Computed values

## Y2SbTe3 [P-4m2, no. 115], spin-orbit: if heavy
Ziman's formula (on r2SCAN's electron-phonon coupling, with PBEsol's spin-orbit correction) results
r2SCAN phonon-limited temperature coefficient of resistivity α at 300 K with any correction for spin-orbit coupling: 0.348 % per K

## Lu2ZrN3 [I4/mmm], spin-orbit: if heavy
Ziman's formula (on r2SCAN's electron-phonon coupling, with PBEsol's spin-orbit correction) results
r2SCAN phonon-limited temperature coefficient of resistivity α at 300 K with any correction for spin-orbit coupling: 0.453 % per K

## Ca2Au5Zn5 [Pmmm, no. 47]
Ziman's formula (on r2SCAN's electron-phonon coupling, with PBEsol's spin-orbit correction) results
r2SCAN phonon-limited temperature coefficient of resistivity α at 300 K with any correction for spin-orbit coupling: 0.343 % per K

## ThRhPd2 [P4/mmm, no. 123], spin-orbit: if heavy
Ziman's formula (on r2SCAN's electron-phonon coupling, with PBEsol's spin-orbit correction) results
r2SCAN phonon-limited temperature coefficient of resistivity α at 300 K with any correction for spin-orbit coupling: 0.348 % per K

## TaMo3 [Fm-3m, no. 225], spin-orbit: if heavy
Ziman's formula (on r2SCAN's electron-phonon coupling, with PBEsol's spin-orbit correction) results
r2SCAN phonon-limited temperature coefficient of resistivity α at 300 K with any correction for spin-orbit coupling: 0.382 % per K

## Lu3Ge2Si2 [Immm, no. 71], spin-orbit: if heavy
Ziman's formula (on r2SCAN's electron-phonon coupling, with PBEsol's spin-orbit correction) results
r2SCAN phonon-limited temperature coefficient of resistivity α at 300 K with any correction for spin-orbit coupling: 0.370 % per K

## Mg2TaAlB8 [P6/mmm, no. 191], spin-orbit: if heavy
Ziman's formula (on r2SCAN's electron-phonon coupling, with PBEsol's spin-orbit correction) results
r2SCAN phonon-limited temperature coefficient of resistivity α at 300 K with any correction for spin-orbit coupling: 0.525 % per K

## Pd5CuHg3 [I4mm, no. 107], spin-orbit: if heavy
Ziman's formula (on r2SCAN's electron-phonon coupling, with PBEsol's spin-orbit correction) results
r2SCAN phonon-limited temperature coefficient of resistivity α at 300 K with any correction for spin-orbit coupling: 0.348 % per K

## Os2O3Br4 [Pmmm, no. 47], spin-orbit: if heavy
Ziman's formula (on r2SCAN's electron-phonon coupling, with PBEsol's spin-orbit correction) results
r2SCAN phonon-limited temperature coefficient of resistivity α at 300 K with any correction for spin-orbit coupling: 0.422 % per K

## ScHf7Os8 [Pm-3m], spin-orbit: if heavy
Ziman's formula (on r2SCAN's electron-phonon coupling, with PBEsol's spin-orbit correction) results
r2SCAN phonon-limited temperature coefficient of resistivity α at 300 K with any correction for spin-orbit coupling: 0.359 % per K

## Ta3B2 [Cmmm], spin-orbit: if heavy
Ziman's formula (on r2SCAN's electron-phonon coupling, with PBEsol's spin-orbit correction) results
r2SCAN phonon-limited temperature coefficient of resistivity α at 300 K with any correction for spin-orbit coupling: 0.408 % per K

## In3As2Te [P-3m1, no. 164], spin-orbit: if heavy
Ziman's formula (on r2SCAN's electron-phonon coupling, with PBEsol's spin-orbit correction) results
r2SCAN phonon-limited temperature coefficient of resistivity α at 300 K with any correction for spin-orbit coupling: 0.349 % per K

## Ir4Zn3Al [Im-3m, no. 229], spin-orbit: if heavy
Ziman's formula (on r2SCAN's electron-phonon coupling, with PBEsol's spin-orbit correction) results
r2SCAN phonon-limited temperature coefficient of resistivity α at 300 K with any correction for spin-orbit coupling: 0.352 % per K

## HfZrN2 [R-3m, no. 166], spin-orbit: if heavy
Ziman's formula (on r2SCAN's electron-phonon coupling, with PBEsol's spin-orbit correction) results
r2SCAN phonon-limited temperature coefficient of resistivity α at 300 K with any correction for spin-orbit coupling: 0.409 % per K

## HfTaSi2AsSe [P4mm, no. 99], spin-orbit: if heavy
Ziman's formula (on r2SCAN's electron-phonon coupling, with PBEsol's spin-orbit correction) results
r2SCAN phonon-limited temperature coefficient of resistivity α at 300 K with any correction for spin-orbit coupling: 0.388 % per K

## kotulskite (palladium monotelluride)
Ziman's formula (on r2SCAN's electron-phonon coupling, with PBEsol's spin-orbit correction) results
r2SCAN phonon-limited temperature coefficient of resistivity α at 300 K with any correction for spin-orbit coupling: 0.343 % per K